{"formula": "W2C", "sg": "P-31m", "case": "dissolved Mo, rich limits set by the pure elements or spontaneous vacancies, ignoring other compounds", "xc": "r2SCAN", "remark": "this method missed its lab check", "W-rich equilibrium activation enthalpy of diffusion via V_W, with its most stable site as the zero of energy [eV]": 4.14, "activation energy for W-vacancy-mediated diffusion at equilibrium under C-rich conditions, referenced to the most stable site [eV]": 4.10}